Calculated properties

[r²SCAN+rVV10] hydroxylated monoclinic HfO2(-111), with 2.3 terminal OH and 2.3 bridging OH per nm², band of the Hf-Cl stretch of Cl bonded to Hf (2 modes per cell) at the reacting site after the step O-HfCl3* + H2O → O-HfCl2(OH)* + HCl (earlier: HfCl4 binds at O-H and loses Cl as HCl), 1.3 nm² cell (remark: the product may have lower forms): mean length of the stretching bonds = 2.353 Å, Cartesian force constant between the bond's two atoms (along the bond) = 12.7 eV/Å²
[DFT (PBEsol)] α-cristobalite SiO₂(101) with a single-silanol density of 4.9 nm⁻², band of the O-H stretch of weakly hydrogen-bonded OH bonded to Si (the higher in wavenumber of 2 such; one mode per cell) at the reacting site before the step Ga-O-H* + HfCl4 → Ga-O-HfCl3* + HCl (earlier: GaMe3 binds at O-H and loses Me as CH4, then H2O replaces the grafted group's Me with OH, releasing CH4 (twice)), 1.6 nm² cell (remark: another conformer than in r2SCAN+rVV10): mean length of the stretching bonds = 0.978 Å
[DFT (PBEsol)] amorphous InGaZnO4 with 6.9 OH per nm², band of the Hf-O stretch of OH bonded to Hf and In (mixed with the bend of OH bonded to Ga and In; one mode per cell) at the reacting site before the step O-H* + O-HfCl3* → (O)2HfCl2* + HCl (earlier: HfCl4 binds at O-H and loses Cl as HCl), 1.2 nm² cell (remark: one small patch, and a learned potential made the glass): mean length of the stretching bonds = 2.030 Å
[rev-vdW-DF2] β-Si3N4(0001) with 6.0 OH and 6.0 NH per nm², band of the Si-O stretch of OH bonded to Si (4 modes per cell) at the reacting site before the step O-H* + Hf(NMe2)4 → O-Hf(NMe2)3* + HNMe2, 1.5 nm² cell: mean length of the stretching bonds = 1.646 Å